At the HSE06 level, the Os_{Al} defect in alpha-aluminium oxide in R-3c, #167 (charge -2, spin 1/2, about C1 symmetry, nucleus: O with 4 Al at 1.84 to 2.05 Å, 4.78 Å from the atom with the most spin) (remark: this charge is never the stable one) shows a ¹⁷O A_iso of -10.6 MHz, an electron–nuclear dipolar coupling constant T for ¹⁷O (A∥ = A_iso + 2T) of -1.17 MHz, a ¹⁷O quadrupole coupling constant of 3.80 MHz, a quadrupolar asymmetry parameter ηQ of 0.33, a ∫(ρ↑ − ρ↓) dV over the atom's Voronoi cell of 0.008 electrons and a PAW-sphere s spin population of the atom of 0.001 electrons.